PBEsol ΔSCF on r2SCAN+rVV10 geometries predicts that a surface Zn atom (bonded to 4 O; 1.4 Å below the adsorbate-free surface's top heavy atom; one of 3 alike) beside intact adsorbed SiMe2(NMe2)2 on hydroxylated w-ZnO(0001) with a bridging OH coverage of 5.6 nm⁻² (surface coverage 0.92 nm⁻²) (remark: its lab check passed, but had no case like this; the slab has an unscreened polarization field; the slab's own field lowers the top's lines by roughly 0.2 eV against the substrate's; its calibration, in a metal, may not carry over; a bond of the surface opens) has a core-level Zn 2p3/2 binding energy (from the vacuum level of the adsorbate-free surface, calibrated to one measured line) of 1024.26 eV.